Calculated properties

Formula  Symmetry  Case  Method  Remark  Substitution energy [eV]
trigonal Ni6PtGe4  P3m1, no. 156  point defect In_Ge (site 1 of 4), 1 in every 12 substituted  PBEsol  -  0.28
monoclinic SrWO4  C2/c, no. 15  point defect Co_W, 1 in every 4 substituted  TM  doubtful: it includes the strain energy of another functional's geometry  8.01
L12 Pt3Sn  Pm-3m  Ni substituting for Sn, 1 in 8  r²SCAN+rVV10  -  1.71
monoclinic FeCoP4  P2/m, no. 10  point defect Sb_P (next to 2 Co, 1 Fe and 1 P), 1 in every 16 substituted  PBEsol  -  1.45